Computed values

At the rev-vdW-DF2 level, monoclinic WMoTe$_{4}$ in #6 shows an atomic volume of 27 A^3/atom.

According to PBEsol, trigonal MgCdZn$_{2}$O$_{4}$ in #156 (biaxial ε$_{∥}$ = -1.5%, (0001) plane) has a strain-induced change in total energy of 3.327 meV atom⁻¹ and a mean in-plane normal stress in the tension-positive convention of -2.635 GPa.

At the RPBE level, tetragonal B$_{3}$SbP$_{4}$ in #115 shows a N(E) within ~0.2 eV of E$_{F}$ of 0.191 states/eV per atom.

According to PW91, rhombohedral LiBS$_{2}$ in #160 (under 6 GPa pressure) has a calculated band gap of 0.9 eV.

According to GFN1-xTB (tight binding), monoclinic CSi$_{2}$N$_{4}$ in #11 (uniaxial [010] strain of -1%) has a lowest zone-center optical phonon frequency (negative if imaginary) of 170.8 cm-1.

At the PBEsol level, LiBGeO4 in I-4 (+2.4% biaxial strain in the (001) plane, other dimensions held) (remark: without LO-TO splitting) shows a highest-frequency Γ mode without LO–TO splitting of 896 cm-1.

According to PET-OMAD-S (machine-learned potential), orthorhombic RhIrO$_{4}$ in #65 (under 16 GPa pressure) (remark: without LO-TO splitting) has a highest-frequency Γ mode without LO–TO splitting of 824 cm-1.

Experiment gives TlInS2 (R-3m) a = 3.83, c = 22.23 Å (α-NaFeO2 type, normal conditions, quenched high-pressure phase). According to r2SCAN, rhombohedral TlInS$_{2}$ in #166 has a density of 6.559 g/cm³, a mean NN distance of 2.795 Å, an a of 3.872 Å, a cell length c of 22.43 Å and a mean In-site bond distance (CN = 6) of 2.657 Å.